Within r2SCAN ΔSCF on r2SCAN+rVV10 geometries, a C atom (in C12H33HfN4; bonded to 2 H, N and C; C-N 1.45 Å, C-C 1.53 Å; one of 3 alike) of reacted Hf(NEtMe)4 (turned into C12H33HfN4 (with H from the slab, on O)) on silanol-terminated α-quartz SiO$_2$(0001) slab (geminal SiOH: 9.7 nm⁻²) (coverage 0.70 per nm²) (remark: not checked against measurements; other products may be lower) is found to have a C 1s XPS peak shift in binding energy, referenced to C with bonds to 2 H, N and C in Hf(NEtMe)4 vapour of -0.17 eV.
Within PBEsol ΔSCF on r2SCAN+rVV10 geometries, a C atom (in C9H24HfN3; bonded to 3 H and N; one of 3 alike) of the adsorbed product of the step Si-H* + Hf(NEtMe)4 → Si-Hf(NEtMe)3* + HNEtMe on dimerized (100) surface of Si$_{0.5}$Ge$_{0.5}$ with (2×1) periodicity and one hydrogen atom adsorbed on each dimer atom (coverage 0.82 per nm²) (remark: not checked against measurements; one random arrangement of the alloy; the product may have lower forms) is found to have a C 1s CLS referenced to C bonded to 3 H and N in free Hf(NMeEt)4, average of 4 like atoms of -0.54 eV.
Within r2SCAN ΔSCF on r2SCAN+rVV10 geometries, a C atom (bonded to 3 H and N; one of 2 alike) of intact adsorbed HNMe2 on fluorinated monoclinic HfO$_2$($\bar{1}$11) surface (18.3 F/nm²) (coverage 0.76 per nm²) (remark: not checked against measurements; the surface is metastable, as it has a lower form; a bond of the surface opens) is found to have a C 1s binding-energy shift relative to gas-phase HNMe2 (C bonded to 3 H and N) of 0.22 eV, an initial-state part of the C 1s shift (relative to C bonded to 3 H and N in gaseous HNMe2) of 1.48 eV and a final-state (screening) part of the C 1s shift (relative to C bonded to 3 H and N in gaseous HNMe2) of -1.26 eV.
A C atom (bonded to 3 H and N; one of 8 alike) of intact adsorbed Hf(NMe2)4 on hydroxylated monoclinic ZrO$_2$($\bar{1}$11) surface (4.5 bridging OH/nm²) (coverage 0.75 per nm²) was studied in HSE06 ΔSCF on r2SCAN+rVV10 geometries (remark: not checked against measurements; a bond of the surface opens), where its C 1s binding-energy shift relative to gas-phase Hf(NMe2)4 (C bonded to 3 H and N), averaged over 8 atoms of this kind equals -1.07 eV.
A C atom (bonded to H and 2 C; one of 3 alike) of intact adsorbed pyridine on amorphous Si$_3$N$_4$ bearing 4.3 NH$_2$ groups and 4.3 NH groups per square nanometer (coverage 0.86 per nm²) was studied in PBEsol ΔSCF on r2SCAN+rVV10 geometries (remark: not checked against measurements; one small patch, and a learned potential made the glass; the surface is metastable, as it has a lower form; less sure, as electrons probably drifted into a level that the hole pulls down), where its core-level C 1s binding-energy shift relative to C bonded to H and 2 C in gaseous pyridine, a mean over 3 such atoms equals -1.15 eV.
Within RPBE ΔSCF on r2SCAN+rVV10 geometries, a C atom (in C8H24N4Ta; bonded to 3 H and N; one of 8 alike) of reacted Ta(NMe2)5 (split into C8H24N4Ta (on Ru) and C2H6N (on Ru)) on bare Ru(0001) slab (coverage 0.99 per nm²) (remark: not checked against measurements; other products may be lower) is found to have a C 1s BE shift (adsorbate-free surface WF added, ref. C bonded to 3 H and N in PDMAT gas) of -0.11 eV.
A C atom (in C4H11NSi; bonded to 3 H and C) of reacted SiH3(NEt2) (split into C4H11NSi (on Mo) and 2 × H (on Mo)) on bare Mo(110) slab (coverage 0.89 per nm²) was studied in PBEsol ΔSCF on r2SCAN+rVV10 geometries (remark: not checked against measurements; other products may be lower; the hole is probably overscreened in this small cell; a charge-transfer final state, so the main line may lie higher), where its core-level C 1s binding-energy shift (relative to C bonded to 3 H and C in gaseous SiH3(NEt2), after adding the adsorbate-free surface's work function) equals -0.20 eV.
Within HSE06 ΔSCF on r2SCAN+rVV10 geometries, a C atom (in C5CrO5; bonded to O and Cr; one of 5 alike) of the adsorbed product of the step Cr(CO)6 → Cr(CO)5* + CO on hydroxylated (0001) surface of α-Al$_2$O$_3$ with a bridging OH density of 15.3 nm⁻² (coverage 0.73 per nm²) (remark: not checked against measurements; the product may have lower forms; less sure, as electrons probably drifted into a level that the hole pulls down) is found to have a C 1s CLS vs. gaseous Cr(CO)$_6$ (C site bonded to O and Cr) of -2.09 eV.
Within r2SCAN ΔSCF on r2SCAN+rVV10 geometries, a C atom (in C12H13Ru; bonded to H, 2 C and Ru; one of 5 alike) of reacted (benzene)(1,3-cyclohexadiene)ruthenium (split into C12H13Ru (on Al and Ru) and H (on Ru)) on RuAl(110) (clean surface) (coverage 1.00 per nm²) (remark: not checked against measurements; other products may be lower) is found to have a core-level C 1s binding-energy shift (relative to C bonded to H, 2 C and Ru in gaseous Ru(C6H6)(chd), a weighted mean over 8 such atoms, after adding the adsorbate-free surface's work function) of -0.92 eV, an initial-state part of the C 1s shift (relative to C bonded to H, 2 C and Ru in gaseous Ru(C6H6)(chd), a weighted mean over 8 such atoms, after adding the adsorbate-free surface's work function) of 1.33 eV and a final-state (screening) part of the C 1s shift (relative to C bonded to H, 2 C and Ru in gaseous Ru(C6H6)(chd), a weighted mean over 8 such atoms, after adding the adsorbate-free surface's work function) of -2.25 eV.
A C atom (bonded to 2 H, N and C; C-N 1.47 Å, C-C 1.52 Å) of intact adsorbed SiH3(NEt2) on Ir(111), with a quarter layer of O in fcc hollows (2×2) (coverage 0.98 per nm²) was studied in RPBE ΔSCF on r2SCAN+rVV10 geometries (remark: not checked against measurements; at best metastable, as a reacted form is lower), where its core-level C 1s binding-energy shift (relative to C bonded to 2 H, N and C in gaseous SiH3(NEt2), after adding the adsorbate-free surface's work function) equals -0.14 eV.
Within PBEsol ΔSCF on r2SCAN+rVV10 geometries, a C atom (bonded to H and 2 C; one of 5 alike) of intact adsorbed aniline on bare β-Ga2O3(010) (coverage 0.73 per nm²) (remark: not checked against measurements; the surface is metastable, as it has a lower form) is found to have a C 1s XPS binding-energy shift w.r.t. C bonded to H and 2 C in gas-phase benzenamine, averaged over 5 such atoms of 1.03 eV.
A C atom (bonded to H and 2 C) of intact adsorbed hexafluoroacetylacetone (enol) on bare Al(111) slab (coverage 0.91 per nm²) was studied in r2SCAN ΔSCF on r2SCAN+rVV10 geometries (remark: not checked against measurements), where its core-level C 1s binding-energy shift (relative to C bonded to H and 2 C in gaseous Hhfac, after adding the adsorbate-free surface's work function) equals -3.17 eV, its initial-state part of the C 1s shift (relative to C bonded to H and 2 C in gaseous Hhfac, after adding the adsorbate-free surface's work function) equals -0.76 eV and its final-state (screening) part of the C 1s shift (relative to C bonded to H and 2 C in gaseous Hhfac, after adding the adsorbate-free surface's work function) equals -2.41 eV.
A C atom (bonded to 3 H and Cl) of intact adsorbed CH3Cl on bare Cu(111) slab (coverage 1.14 per nm²) was studied in PBEsol ΔSCF on r2SCAN+rVV10 geometries (remark: not checked against measurements), where its C 1s CLS (reference: C bonded to 3 H and Cl in CH$_3$Cl gas, WF of the adsorbate-free surface added) equals -1.93 eV.
Within r2SCAN ΔSCF on r2SCAN+rVV10 geometries, a C atom (bonded to 3 H and N; one of 2 alike) of intact adsorbed SiH3(NMe2) on pristine (010) facet of Pnma NiSi (smallest lattice constant b) (coverage 0.89 per nm²) (remark: not checked against measurements; the thin slab distorts; the surface is metastable, as it has a lower form) is found to have a core-level C 1s binding-energy shift (relative to C bonded to 3 H and N in gaseous SiH3(NMe2), after adding the adsorbate-free surface's work function) of -0.81 eV, an initial-state part of the C 1s shift (relative to C bonded to 3 H and N in gaseous SiH3(NMe2), after adding the adsorbate-free surface's work function) of 1.58 eV and a final-state (screening) part of the C 1s shift (relative to C bonded to 3 H and N in gaseous SiH3(NMe2), after adding the adsorbate-free surface's work function) of -2.39 eV.
A C atom (in C6H5S; bonded to H and 2 C, and to W of the surface; C-C 1.44 Å, C-surface W 2.53 Å; one of 2 alike) of reacted PhSH (split into C6H5S (on W) and H (on W)) on bare W(110) slab (coverage 0.88 per nm²) was studied in r2SCAN ΔSCF on r2SCAN+rVV10 geometries (remark: not checked against measurements; other products may be lower), where its core-level C 1s binding-energy shift (relative to C bonded to H and 2 C in gaseous PhSH, which has several such atoms, after adding the adsorbate-free surface's work function) equals -0.56 eV, its initial-state part of the C 1s shift (relative to C bonded to H and 2 C in gaseous PhSH, which has several such atoms, after adding the adsorbate-free surface's work function) equals 2.18 eV and its final-state (screening) part of the C 1s shift (relative to C bonded to H and 2 C in gaseous PhSH, which has several such atoms, after adding the adsorbate-free surface's work function) equals -2.74 eV.
Within RPBE ΔSCF on r2SCAN+rVV10 geometries, a C atom (in C3H8N; bonded to 3 H and N) of the adsorbed product of the step Hf(NEtMe)4 → Hf(NEtMe)3* + NEtMe* on bare TiN(100) (coverage 0.86 per nm²) (remark: not checked against measurements; the product may have lower forms; the hole is probably overscreened in this small cell) is found to have a core-level C 1s binding-energy shift (relative to C bonded to 3 H and N in gaseous Hf(NEtMe)4, a mean over 4 such atoms, after adding the adsorbate-free surface's work function) of -1.91 eV.
Within r2SCAN ΔSCF on r2SCAN+rVV10 geometries, a C atom (in C3H8AlO2; bonded to 3 H and C; one of 2 alike) of the adsorbed product of the step O-AlMe(OiPr)* + H2O → O-Al(OH)(OiPr)* + CH4 (earlier: AlMe2(OiPr) monomer binds at O-H and loses Me as CH4) on a-Ta$_2$O$_5$ functionalized with OH at 4.7 groups/nm² (coverage 0.79 per nm²) (remark: not checked against measurements; one small patch, and a learned potential made the glass; the surface is metastable, as it has a lower form; the product may have lower forms) is found to have a chemical shift of the C 1s binding energy against C with 3 H and one C as neighbours in the free AlMe2(OiPr) molecule of -1.12 eV, an initial-state part of the C 1s shift (relative to C bonded to 3 H and C in gaseous AlMe2(OiPr)) of -0.45 eV and a ΔBE_fs(C 1s) relative to C bonded to 3 H and C in gas-phase AlMe2(OiPr) of -0.67 eV.
Within r2SCAN ΔSCF on r2SCAN+rVV10 geometries, a C atom (bonded to N and 3 C; one of 2 alike) of intact adsorbed SiH2(NHtBu)2 on bare, distorted (100) surface of cubic TaN (coverage 0.65 per nm²) (remark: not checked against measurements; the thin slab distorts; the surface is metastable, as it has a lower form; the slab is probably too thin, so it may be 0.4 eV off; the hole is probably overscreened in this small cell) is found to have a core-level C 1s binding-energy shift (relative to C bonded to N and 3 C in gaseous SiH2(NHtBu)2, after adding the adsorbate-free surface's work function) of -0.50 eV and a final-state (screening) part of the C 1s shift (relative to C bonded to N and 3 C in gaseous SiH2(NHtBu)2, after adding the adsorbate-free surface's work function) of -1.70 eV.
A C atom (bonded to 2 H and 2 C; one of 2 alike) of intact adsorbed BuNH2 on bare Co(0001) (coverage 1.19 per nm²) was studied in PBEsol ΔSCF on r2SCAN+rVV10 geometries (remark: not checked against measurements; the hole is probably overscreened in this small cell), where its core-level C 1s binding-energy shift (relative to C bonded to 2 H and 2 C in gaseous BuNH2, a mean over 2 such atoms, after adding the adsorbate-free surface's work function) equals -0.51 eV.
A C atom (bonded to H, C and N; the higher in binding energy of 2 such) of gaseous imidazole (isolated molecule) was studied in CCSD(T) with a fixed core hole on r2SCAN+rVV10 geometries, where its shift in C 1s core ionisation energy relative to carbon attached to 4 H in CH$_4$ gas equals 0.45 eV.
A C atom (bonded to 3 H and N; one of 6 alike) of intact adsorbed In(NMe2)3 on amorphous InGaZnO4 with 6.9 OH per nm² (coverage 0.86 per nm²) was studied in PBEsol ΔSCF on r2SCAN+rVV10 geometries (remark: not checked against measurements; one small patch, and a learned potential made the glass; the surface is metastable, as it has a lower form), where its core-level C 1s binding-energy shift (relative to C bonded to 3 H and N in gaseous In(NMe2)3) equals -0.44 eV.
Within r2SCAN ΔSCF on r2SCAN+rVV10 geometries, a C atom (bonded to 3 H and N; one of 4 alike) of intact adsorbed SiMe2(NMe2)2 on bare Cu2O(111) (coverage 0.81 per nm²) (remark: not checked against measurements; another termination may be more stable; the surface is metastable, as it has a lower form) is found to have a C 1s XPS chemical shift vs. C bonded to 3 H and one N in gas-phase BDMADMS of -0.16 eV, an initial-state C 1s CLS (ref.: C bonded to 3 H and N in gas-phase BDMADMS) of 1.41 eV and a C 1s core-level shift due to final-state relaxation (reference: carbon attached to 3 H and one N in an isolated SiMe2(NMe2)2 molecule) of -1.57 eV.
A C atom (bonded to 2 C and N) of intact adsorbed aniline on fluorinated hexagonal (wurtzite) ZnO(10$\bar{1}$0) with a surface F density of 11.9 nm⁻² (coverage 0.75 per nm²) was studied in HSE06 ΔSCF on r2SCAN+rVV10 geometries (remark: not checked against measurements; the surface is metastable, as it has a lower form; a bond of the surface opens), where its C 1s BE shift from C bonded to N and 2 C in aniline vapor equals 0.96 eV.
A C atom (in C10H9Ru; bonded to 2 C and Ru, and to Pt of the surface) of the adsorbed product of the step RuCp2 → C10H9Ru* + H* (RuCp2 dissociates at a C-H bond of a ring) on Pt(111) with a quarter monolayer of O adsorbed at fcc hollows in a (2×2) pattern (coverage 0.94 per nm²) was studied in RPBE ΔSCF on r2SCAN+rVV10 geometries (remark: not checked against measurements; the program warned about the relaxation's electronic state; the product may have lower forms), where its vacuum-referenced C 1s binding-energy shift (work function of the adsorbate-free surface added) vs. C bonded to H, 2 C and Ru in gas-phase bis(cyclopentadienyl)ruthenium equals -0.13 eV.